Simulation summary

| compound | symmetry | system | functional | remark | result |
|---|---|---|---|---|---|
| monoclinic Sn<sub>2</sub>CaK<sub>2</sub>S<sub>4</sub> | C2/m | - | HSE06 hybrid DFT | - | lattice constant a 16.25 Å; lattice constant b 4.062 Å; lattice constant c 10.70 Å |
| trigonal arsenic triselenide (As<sub>2</sub>Se<sub>3</sub>) | P-3m1 | freestanding sheet, 3 monolayers | HISS | - | mean electron effective mass 0.11 m_e |
| cubic SnFeMnTa | F-43m | (110) slab, 10.7 Å thick layer | r2SCAN meta-GGA | - | largest spin moment on one atom 3.782 μB |
| rhombohedral NiTaSi | R-3m | - | MS-B86bl | doubtful: it includes the strain energy of another functional's geometry | formation energy -0.15 eV/atom |
| Ag2SiSeTe2 | Cmc21 | - | DFT (PBEsol) | - | shear modulus (Hill average) 14.86 GPa; Young's modulus (Hill average) 40.65 GPa; Poisson's ratio (Hill average) 0.368; longitudinal speed of sound in a polycrystal 3.491 km/s; transverse speed of sound in a polycrystal 1.595 km/s |
| tetragonal SnMoW | I4/mmm | - | r2SCAN+SOC | - | density of states within about 0.4 eV of the Fermi level 0.349 states/eV per atom |
| orthorhombic H<sub>4</sub>Hg<sub>2</sub>N<sub>2</sub>BrCl | Pmm2 | - | DFT-LDA | - | mean electron effective mass 0.56 m_e |
| PbSnSSe | Cm | Te substituting for Se (next to 2 Pb and 3 Sn), 1 in 6 | MS2 | doubtful: it includes the strain energy of another functional's geometry | substitution energy 0.52 eV |